Calculated properties

Formula, Space group, Theory, Result
BaZn5Ga7, "Imm2, orthorhombic", r2SCAN, mean Bader basin volume (Ba) 25.1 Å³; mean Bader basin volume (Zn) 15.9 Å³; mean Bader basin volume (Ga) 18.9 Å³
Ba2Au3SnSb4, "P-4m2, tetragonal", r²SCAN+rVV10, reflectance (450 nm) 52 %; reflectance (550 nm) 52 %; reflectance (633 nm) 53 %; reflectance (650 nm) 53 %